Simulation summary

gaseous Mg(NEtMe)(OH), name: (ethylmethylamido)(hydroxo)magnesium
functional: ωB97M-V without VV10//ωB97X-D3(BJ)
dipole moment: 0.69 D

gaseous WH(O)Cl3
functional: ωB97X-D3(BJ)
dipole moment: 0.66 D

gaseous Zr(SMe)4
functional: PBE0-D3(BJ)
dipole moment: 1.06 D
HOMO level: -6.85 eV
theoretical ε$_{LUMO}$ − ε$_{HOMO}$: 4.92 eV
zero-point vibrational energy: 407.3 kJ/mol
standard molar entropy S°_m(298 K): 572 J/(mol K)
harmonic frequency of the strongest IR band: 400 cm⁻¹

gaseous GaC5Cl2H11O2, the monomer of Ga2(mmp)2Cl4, from the crystal with space group P21/c, 2 formula units per primitive cell
functional: rev-vdW-DF2
dipole moment: 5.93 D
lowest harmonic wavenumber: 44 cm⁻¹

gaseous Fe(iPr-amd), name: (N,N'-diisopropylacetamidinato)iron
functional: ωB97M-V without VV10//ωB97X-D3(BJ)
remark: a ground state's spin is unsure
dipole moment: 3.49 D

two-atom system of uncharged Ni and Sb in free space, lowest-energy state found, μ > 0 for Sb(δ+) polarity
functional: scalar-relativistic r2SCAN
dipole moment at a separation of 0.3 Å: -0.64 D
dipole moment at a separation of 0.35 Å: 0.98 D
dipole moment at a separation of 0.4 Å: 0.34 D
dipole moment at a separation of 0.45 Å: -0.39 D
dipole moment at a separation of 0.5 Å: -0.88 D
dipole moment at a separation of 0.6 Å: -1.40 D

gaseous W(C6H6)(CO)3, name: (benzene)tricarbonyltungsten
functional: ωB97M-V without VV10//ωB97X-D3(BJ)
dipole moment: 5.78 D

gaseous GeHF, name: fluorogermylene
functional: ωB97M-V without VV10//ωB97X-D3(BJ)
dipole moment: 2.08 D

gaseous Se(NH2)(NEtMe), name: amido(ethylmethylamido)selenium
functional: ωB97M-V without VV10//ωB97X-D3(BJ)
dipole moment: 1.25 D

gaseous Ti(OMe)4(NHMe2)
functional: PBE0-D3(BJ)
dipole moment: 1.22 D
HOMO level: -7.15 eV
theoretical ε$_{LUMO}$ − ε$_{HOMO}$: 6.39 eV
zero-point vibrational energy: 688.2 kJ/mol
standard molar entropy S°_m(298 K): 613 J/(mol K)
harmonic frequency of the strongest IR band: 1149 cm⁻¹

two-atom system of uncharged Ar and Kr in free space, lowest-energy state found, μ > 0 for Kr(δ+) polarity
functional: scalar-relativistic r2SCAN
dipole moment at a separation of 3 Å: -0.07 D
dipole moment at a separation of 3.25 Å: -0.03 D
dipole moment at a separation of 3.5 Å: -0.02 D

gaseous W(CO)5(PH3)
functional: PBE0-D3(BJ)
dipole moment: 4.00 D
HOMO level: -6.71 eV
theoretical ε$_{LUMO}$ − ε$_{HOMO}$: 4.93 eV
zero-point vibrational energy: 182.4 kJ/mol
standard molar entropy S°_m(298 K): 499 J/(mol K)
harmonic frequency of the strongest IR band: 2063 cm⁻¹